We ran r²SCAN+SOC on thorium digermanide (ThGe2) [No. 63] and found that its calculated band gap is 0.00 eV.
We ran HSE06@PBE on MgCd4ZnSe3S3 [No. 6] and found that its calculated band gap is 2.08 eV.
We ran PBE+D3(BJ) on a nanosheet of VPt3Se8 [No. 164] (1 layer) and found that its calculated band gap is 0.00 eV.
We ran r²SCAN on the (001) surface plane of karrooite (magnesium dititanate) (10.0 Å film) and found that its calculated band gap is 2.70 eV. When bulk MgTi2O5 (pseudobrookite, Cmcm) is measured, the band gap is 3.4 eV.